{"formula": "diffusion of the interstitial H along the coincidence interface of Si-terminated NiSi2(111) with O-terminated α-quartz SiO2(0001)", "case": "matched at 7:4 surface cells, rotated by 19.1°, SiO2 strained by 2.4% and 2.4%", "xc": "RPBE", "remark": "the same calculation in r2SCAN missed its lab check; an idealized interface; may depend on the cell's width; some host atoms leave their sites in the lowest form", "E_segr vs the same defect in bulk NiSi2 (<0 = bound) [eV]": -1.73}
{"formula": "diffusion of the interstitial N along the coincidence interface of Si-terminated NiSi2(111) with Ta-terminated WC-type TaN(0001)", "case": "matched at 7:12 surface cells, rotated by 10.9°, TaN strained by -1% and -1%", "xc": "DFT-r2SCAN", "remark": "this method missed its lab check; an idealized interface", "E_segr vs the same defect in bulk NiSi2 (<0 = bound) [eV]": -2.32}
{"formula": "diffusion of the pair of substitutional Cl and a vacancy on Si sites along the Σ11 (113)[1-10] symmetric tilt grain boundary in fluorite NiSi2", "xc": "RPBE", "remark": "not checked against measurements", "E_segr vs the same defect in bulk NiSi2 (<0 = bound) [eV]": -1.09}
{"formula": "diffusion of the Si vacancy along the coincidence interface of Si-terminated NiSi2(111) with N-terminated TiN(111)", "case": "surface cell ratio 7:12, misorientation 10.9°, ε1 = -2.8% and ε2 = -2.8% in TiN", "xc": "DFT-PBEsol", "remark": "the same calculation in r2SCAN missed its lab check; an idealized interface", "E_segr vs the same defect in bulk NiSi2 (<0 = bound) [eV]": -0.07}